DFT results

[PBE+D4] Sb2Se3 (space group Pnma), sheet, 2 layers: electron affinity = 4.20 eV; vs experiment: Sb2Se3 (Pnma): electron affinity 4.15 eV
[r²SCAN+D3(BJ)] YKS2(11-20) surface (space group R-3m, #166), 4.1 Å thick film: electron affinity = 2.00 eV
[DFT (PBEsol)] beta-germanium nitride(0001) surface (space group P63/m, #176), 4.6 Å thick film: electron affinity = 5.75 eV
[PBEsol+D3(BJ)] AlN (aluminum nitride) (space group F-43m, #216), (1 1 0) surface plane, 6.2 Å thick film: electron affinity = 3.29 eV; vs experiment: AlN (phase not stated): electron affinity 1.9 eV (clean surface, approximate)
[DFT (PBEsol)] Au2O3 (auric oxide) (space group Fdd2, #43), (0 1 0) surface plane, 12.8 Å thick film: electron affinity = 6.32 eV
[DFT (PBE)] AlScYN3(11-20) surface (space group P3m1, #156), 9.6 Å thick film: electron affinity = 2.12 eV
[PBE+D3] InBiSe3 (space group P21/m, #11), 2D slab, 1 layer thick: electron affinity = 5.11 eV
[DFT (PBE)] Hg2MgTe3(1 0 0) surface (space group I-4m2, #119), 4.6 Å thick film: electron affinity = 3.79 eV